Computed values

With CCSD(T)//ωB97X-D3(BJ), we obtain for the gas-phase dissociation ScH(vinyl)2 → ScH(vinyl) + C2H3 (remark: not checked against measurements) a BDE(0 K) of 3.72 eV. Calculations on the gas-phase dissociation Te(NMe2)(OH) → Te(OH) + NMe2 with B2GP-PLYP-D3(BJ)//ωB97X-D3(BJ) (remark: not checked against measurements) yield a BDE(0 K) of 2.00 eV.